Calculated properties

Crystal, Space group, Case, Theory, Remark, Result
TiAl3 (titanium trialuminide), #139, "bound He–vacancy pair, with the vacancy on the Ti site,", r2SCAN meta-GGA, not checked against measurements, log10 of the vacancy-to-host-atom ratio at which half of the helium is trapped at 100 °C -34.9; log10 of the vacancy-to-host-atom ratio at which half of the helium is trapped at 400 °C -19.6; log10 of the vacancy-to-host-atom ratio at which half of the helium is trapped at 800 °C -12.5
zinc-blende gallium arsenide, #216, "iridium dopant on a gallium site (Ir_Ga), defect conc. 1E20/cm³, charge 0", r2SCAN + T-matrix and Boltzmann transport, "this method missed its lab check; rough, as its electronic state depends on the k-points; rough, as its distortion may be an artifact of one k-point", ⟨τph-def⁻¹⟩ at 0.5 THz (mass difference only) 0.037 ns⁻¹; ⟨τph-def⁻¹⟩ at 1 THz (mass difference only) 1.0 ns⁻¹; ⟨τph-def⁻¹⟩ at 1.5 THz (mass difference only) 21 ns⁻¹; ⟨τph-def⁻¹⟩ at 2 THz (mass difference only) 62 ns⁻¹; ⟨τph-def⁻¹⟩ at 3 THz (mass difference only) 24 ns⁻¹; ⟨τph-def⁻¹⟩ at 4 THz (mass difference only) 8.7 ns⁻¹
non-crystalline In–Ga–Zn oxide with [In]:[Ga]:[Zn] = 3:1:2, -, "O atom (bonded to 1 In, 1 Ga and 1 Zn; to 2 In, 1 Ga and 1 Zn without the defect; 3.42 Å from the defect) at an O vacancy with one H 2.1 Å away (charge -1; as H on metal; the missing O was bonded to 3 In; the metals nearest to the vacant site are In at 1.8 Å, In at 2.1 Å, In at 2.5 Å, In at 3.7 Å and In at 3.7 Å)", r2SCAN meta-GGA, "not checked against measurements; a learned potential made the glass; the structure isn't a minimum in HSE06; it may ionize in a larger cell; metals trap two of the electrons, and in HSE06 such forms are almost never as stable as charge +1; without the cell's charged background, about 0.2 eV higher per unit of positive charge; with the core hole its sign may differ", "O 1s BE shift (initial state only) vs. mean O BE of the defect-free film 0.13 eV; O 1s binding energy shift in the initial-state approximation, relative to the same atom without the defect -0.39 eV"
reaction Si3H8* → SiH3SiH2* + SiH3* on Ni/Si-terminated NiSi(111) precovered with 1.9 (EtCp) per nm², -, surface cell area 1.54 nm², rev-vdW-DF2, "the barrier may be too high, as the path starts above the reactants' lowest state; the saddle has no imaginary mode on a rigid slab; an earlier saddle may be higher", silicon–silicon distance in the transition structure (bond being broken) 3.15 angstrom; Bader charge on the adsorbate in the transition state (net) -0.55 e; zero-point vibrational energy correction to the forward reaction barrier 0.00 eV
Ni (nickel), #225, fully relaxed (111)[-1-12] shear deformation, r2SCAN meta-GGA, past the first instability in PBEsol, shear stress based on instantaneous area at a shear strain γ of 17.5% 16.1 GPa; shear stress based on instantaneous area at a shear strain γ of 21% 17.9 GPa; shear stress based on instantaneous area at a shear strain γ of 24.5% 19.0 GPa; shear stress based on instantaneous area at a shear strain γ of 28% 19.5 GPa; shear stress based on instantaneous area at a shear strain γ of 31.5% 19.2 GPa; shear stress based on instantaneous area at a shear strain γ of 35% 18.0 GPa
amorphous HfSiO4, -, "reaction Si-O + H2S → Si-SH + H-O of one molecule with one Si-O bond, at one 1.63 Å bond picked for a low transition state, with the attacked Si bonded to 4 O, and the leaving O to 1 Si and 1 Hf at an angle of 121° to the bond, in the product", r2SCAN+rVV10, a learned potential made the glass; other bonds change too, Bader effective charge of the Si being attacked 3.13 e; partial charge (Bader) on the leaving O -1.27 e; Bader charge of the sulfur from the molecule -0.78 e; Bader charge on the transferred H atom 0.66 e
MgZnSe2, #115, "arsenic dopant on a selenium site (As_Se), ordered alloy, at the chemical-potential limit that minimizes the defect formation energy, μ_As = -0.2 eV and μ_Se = -1.46 eV referenced to the elements", r2SCAN+rVV10 with HSE06 band edges, not checked against measurements, formation energy at the VBM for charge state +3 0.86 eV; formation energy at the VBM for charge state +2 0.91 eV; formation energy at the VBM for charge state +1 1.10 eV; formation energy at the VBM for charge state 0 1.36 eV; formation energy at the VBM for charge state -1 2.59 eV; formation energy for EF in the middle of the band gap 1.12 eV
non-crystalline In–Ga–Zn oxide with [In]:[Ga]:[Zn] = 1:4:1, -, "O atom (bonded to 1 In and 2 Ga at 1.87 to 2.02 Å), pristine structure from quench run 6", HSE06 on r2SCAN geometries, such values missed their lab check; a learned potential made the glass, ¹⁷O NMR quadrupolar coupling parameter C_Q 6.45 MHz
4H-silicon carbide, #186, "titanium dopant on a silicon site complexed with a carbon self-interstitial (Ti_Si–C_i), ground-state structure at each charge state q", DD-r2SCAN, not checked against measurements, "minimum principal component of the elastic dipole tensor for q = 0 (positive = expansive) 9.0 eV; intermediate principal elastic dipole component, charge 0 (sign convention: positive = expansive) 20.6 eV; P1 in the 0 charge state (elastic dipole principal values ordered P1 ≥ P2 ≥ P3, positive for dilatation of the crystal) 38.2 eV"
"CH2CHC adsorbate on Ni2Al3(10-11), Al-terminated", -, -, optB88-vdW//rev-vdW-DF2, the same calculation in rev-vdW-DF2 missed its lab check, formation energy ΔEf with respect to gaseous CH4 and H2 2.57 eV
MoC, P-6m2, Ir on C's site, optB86b-vdW on r2SCAN geometries, not checked against measurements; may not be converged with the cell's size, dissolution energy of Ir with bulk Ir and diamond as reference states 6.81 eV
amorphous In-Ga-Zn oxide (In:Ga:Zn = 2:1:2), -, "O atom (neighbours Ga at 1.86 Å (which has 4 O), Zn at 2.00 Å (4 O), In at 2.19 Å (5 O), In at 2.57 Å (4 O); 2.23 Å from the defect) at an O vacancy (charge 0; the missing O was bonded to 2 In and 1 Ga; nearest metals In at 1.5 Å, In at 2.0 Å, Ga at 2.1 Å, Ga at 3.2 Å and Zn at 3.4 Å), 1 eV broadening, energy scale calibrated to ZnO's measured peak", r2SCAN with a full core hole, such values missed their lab check; a learned potential made the glass, "O K-edge XANES onset energy at σ = 0.25 Mb 531.82 eV; center of gravity of the O K-edge absorption from 528 to 548 eV 538.46 eV; photon energy of the 1st of 4 absorption maxima at the oxygen K edge 533.3 eV; E_peak (O K-edge XAS, 2nd of 4 peaks) 535.9 eV; energy of the 3rd of 4 absorption maxima at the oxygen K edge 541.8 eV; energy position of peak 4 of 4 in the O K-edge X-ray absorption near-edge structure 544.6 eV"
perovskite SrHfO3 with 2 Na substituting for Sr and 1 O vacancy per 8 formula units, -, "cell relaxed to zero stress, most favorable configuration found, in space group Pm, pseudocubic coordinate system with a ≤ b ≤ c", DFT-LDA, not checked against measurements; includes local shifts around the defects, mean Hf polar displacement along the a axis 0.024 angstrom; average polar displacement of Hf along b 0.011 angstrom; average polar displacement of Hf along c 0.000 angstrom; polarization estimated from nominal ionic charges 6.1 μC cm⁻²
Cu substituting for Al at the (112)[1-10] symmetric tilt grain boundary in θ-CuAl2, -, 1.21 solute atoms per nm², r2SCAN meta-GGA, may include another fault beside the boundary; a lower structure may exist, "minimum Cu-Al distance 2.48 angstrom; shortest Cu–Cu interatomic distance 2.49 angstrom; Δδn (normal expansion, relative to clean GB) -0.05 angstrom"
Nb4N3, #139, "interstitial oxygen diffusion, O replacing N at rest, the N atom expelled, fastest in-plane direction of (001), 1 bar H2O + 1 bar H2, ideal dilute solution, no compound phase", RPBE + harmonic transition-state theory on rescaled r2SCAN geometries and vibrations, "not checked against measurements; the lowest interstitial has a host atom off its site, which may take a high barrier to reach; in the undisturbed crystal it would dissolve less, bind to vacancies more strongly and perhaps move faster; one saddle of the network is mostly a move of host atoms, with an assumed prefactor; a lower path may have been missed; reaching this path from the most stable site may cost more", "log10 P (permeability in atoms/m/s, T = 100 °C) -24.4; log10 P (permeability in atoms/m/s, T = 400 °C) -4.3; log10 P (permeability in atoms/m/s, T = 800 °C) 5.1"
zinc-blende aluminum arsenide, #216, "nickel dopant on an aluminum site (Ni_Al), ground-state structure at each charge state q", DD-r2SCAN, not checked against measurements, (-1/-2) level relative to the valence band maximum 2.18 eV; ∂(ε(-1/-2) − E_VBM)/∂P 1 meV/GPa; pressure coefficient of EC − ε(-1/-2) -19 meV/GPa
"(10-10) surface of AlN, otherwise clean", -, "reaction C2H5* + H* → C2H6(g) (recombinative desorption) at two top atoms that face each other across a trough (Al-C2H5 and N-H), 1.23 nm² supercell", rev-vdW-DF2//r2SCAN+rVV10, r2SCAN+rVV10 missed its lab check on barriers; the saddle covers only part of the step, "E_act, referenced to the start of the path 1.11 eV; overall ΔE‡ including the desorption step (greatest rise from any state to any that follows it) 1.11 eV"
O vacancy in a stack of monoclinic HfO2(001) sandwiched between Ti3AlC(001) electrodes, -, "in monoclinic HfO2, 6.7 Å from the outermost electrode layer at interface 2, site with 4 Hf nearest neighbours, areal density 7.5×10¹³ cm⁻²", LAK, one site in one model, equilibrium defect charge state at the electrode's Fermi level 0.00 e; Bader electron transfer from the defect to the electrode 0.01
adsorbed CHC(O)CC(O)O on Ir(100), -, -, rev-vdW-DF2, -, "q_Bader(ads) -1.01 e; ΔWF on adsorption, 1.19 nm² per adsorbate 0.69 eV; upper end of the adsorbate's harmonic vibrational spectrum 2991 1/cm"
a-In-Ga-O (cation ratio In:Ga = 2:1), -, "In atom (bonded to 7 O at 2.13 to 2.65 Å), pristine structure from quench run 4", HSE06 on r2SCAN geometries, "such values missed their lab check, which had only other elements; a learned potential made the glass", nuclear quadrupole interaction constant C_Q(¹¹⁵In) -148 MHz
α-alumina, #167, "carbon dopant on an oxygen site complexed with a carbon dopant on an oxygen site (C_O–C_O), charge +1, spin 1/2, about C1 symmetry, nucleus: Al with 5 O at 1.86 to 1.98 Å and 1 C at 2.04 Å, 2.04 Å from the atom with the most spin", PBEsol on HSE06 geometries, the isotropic part lacks core polarization, ²⁷Al isotropic hyperfine coupling constant 74.2 MHz; ²⁷Al anisotropic hyperfine constant b (A∥ = a + 2b) 5.55 MHz
a-Ga-Zn-O (cation ratio Ga:Zn = 5:1), -, "Zn atom (bonded to 5 O; 3.37 Å from the defect) at interstitial H (charge -1; as H on metal; nearest metals Ga at 1.6 Å, Ga at 2.7 Å, Ga at 3.2 Å, Ga at 3.2 Å and Zn at 3.4 Å)", r2SCAN meta-GGA, "not checked against measurements; a learned potential made the glass; usually not the lowest form at this charge; includes a lasting rearrangement of the glass; without the cell's charged background, about 0.2 eV higher per unit of positive charge; with the core hole its sign may differ", "Zn 1s BE shift (initial state only) vs. mean Zn BE of the defect-free film -0.16 eV; Zn 1s binding energy shift in the initial-state approximation, relative to the same atom without the defect -0.43 eV"
the reaction H2* + F* → HF* + H* on Rh(111) precovered with 11.9 F per nm², -, 1.01 nm² cell, optB88-vdW//rev-vdW-DF2, the same calculation in rev-vdW-DF2 missed its lab check on clean surfaces' barriers, barrier height from the separately adsorbed reactants 0.23 eV
ZnInGaO4, R3m, "Er on In's site, ordered model, neutral, 1e20 defects/cm³", PBEsol (partly with r2SCAN force constants) + T-matrix and Boltzmann transport, "the same calculation in r2SCAN missed its lab check; the real, disordered material conducts heat much less well", κph(300 K) along c 15.5 W/m-K
BN (boron nitride), #216, "N primary knock-on atom (PKA), 184-atom cell, T = 0 K, struck atom bound to 4 B atoms, initial momentum tilted about 3° from [-1-1-1] and 3° from the direction of a bonding partner, B atom 1.6 Å forward along the recoil axis at a lateral offset of 0.1 Å", r2SCAN molecular dynamics, -, peak kinetic energy of any non-PKA atom (11.9 eV recoil) 5.0 eV; peak kinetic energy of any non-PKA atom (17.2 eV recoil) 8.3 eV; peak kinetic energy of any non-PKA atom (20.6 eV recoil) 10.7 eV; peak kinetic energy of any non-PKA atom (24.8 eV recoil) 13.5 eV; peak kinetic energy of any non-PKA atom (27.1 eV recoil) 15.3 eV; peak kinetic energy of any non-PKA atom (29.7 eV recoil) 17.2 eV
bulk BP (F-43m) in which C substitutes for 6.25% of the B (N_C = 2.7×10²¹ cm⁻³), -, "periodic dopants in charge state q = 0, undoped lattice parameters from r2SCAN, w/o SOC", TASK on r2SCAN geometries, not checked against measurements, "doping-induced shift of the lowest level of the split conduction band edge -0.262 eV; spectral weight (split conduction band edge, lowest level) 88 %; energy of the second-lowest split conduction-band-edge level in the doped crystal relative to the undoped edge 0.646 eV; fraction of conduction-band-edge spectral weight in the second lowest of the split levels 10 %"
a-In-Zn-O (cation ratio In:Zn = 1:3), -, "O atom (neighbours Zn at 1.85 Å (which has 3 O), Zn at 1.89 Å (4 O), Zn at 1.89 Å (4 O); 3.74 Å from the defect) at an O vacancy (charge 0; the missing O was bonded to 1 In and 3 Zn; nearest metals Zn at 1.8 Å, Zn at 1.9 Å, In at 2.2 Å, Zn at 2.8 Å and Zn at 3.4 Å)", HSE06 ΔSCF on r2SCAN geometries, not checked against measurements; a learned potential made the glass, O 1s binding energy relative to the average for oxygen in the defect-free film -0.03 eV
one adsorbed Na atom on an Zn(0001) substrate, -, -, transition-state theory on RPBE with r2SCAN+rVV10's prefactor, "the same calculation in r2SCAN+rVV10 missed its lab check on barriers; a barrier under about 0.01 eV isn't resolved; only a scale, as the barrier is under 3 kT", "surface-diffusion hop rate per path, lowest-barrier direction, 25 °C 1.3e+12 s⁻¹; surface-diffusion hop rate per path, lowest-barrier direction, 100 °C 1.3e+12 s⁻¹; surface-diffusion hop rate per path, lowest-barrier direction, 250 °C 1.3e+12 s⁻¹; surface-diffusion hop rate per path, lowest-barrier direction, 400 °C 1.3e+12 s⁻¹"
gaseous Cd2(C12H28NP2Se2)2(Me)2 (C12H28NP2Se2 has SMILES CC(C)P(=[Se])(N=P([Se-])(C(C)C)C(C)C)C(C)C), -, from the crystalline phase in P-1 with Z_prim = 1, rev-vdW-DF2, -, μ 0.00 D; lowest ω_harm 18 1/cm; mean Cd-Se bond length 2.792 angstrom; mean Cd-C bond length 2.186 angstrom
ZrS2 (zirconium disulfide), #164, "1T, shear along [1-100] on (0001), with the other stress components fully relaxed", r2SCAN+rVV10, "the indices depend on the axes' setting, which may be turned 180° about c from the usual one", length of the most stretched Zr–S bond at 14% shear strain 2.565 angstrom
diamond cubic silicon, -, "substitutional gold complexed with substitutional selenium (Au_Si–Se_Si), charge +2, spin 1/2, about Cs symmetry, nucleus: Se with 3 Si at 2.43 Å and 1 Au at 2.71 Å, part of the defect, 4.18 Å from the atom with the most spin", r2SCAN on HSE06 geometries, the isotropic part lacks core polarization; in a test radical the isotropic part was over 25% off the all-electron value, A_iso(⁷⁷Se) -6.18 MHz; axial part b of the ⁷⁷Se hyperfine interaction (A∥ = a_iso + 2b) 3.14 MHz
non-crystalline In–Ga–Zn oxide with [In]:[Ga]:[Zn] = 2:1:3, -, "O atom (neighbours Zn at 1.94 Å (which has 4 O), Ga at 2.01 Å (5 O), Zn at 2.12 Å (4 O), In at 2.33 Å (6 O); 3.14 Å from the defect) at an O vacancy (charge +2; the missing O was bonded to 2 Ga and 2 Zn; nearest metals Ga at 1.9 Å, Zn at 2.4 Å, Ga at 2.4 Å, Zn at 2.5 Å and Zn at 3.6 Å)", HSE06 on r2SCAN geometries, such values missed their lab check; a learned potential made the glass; includes a lasting rearrangement of the glass, ¹⁷O NMR quadrupolar coupling parameter C_Q -3.58 MHz; electric field gradient asymmetry parameter 0.62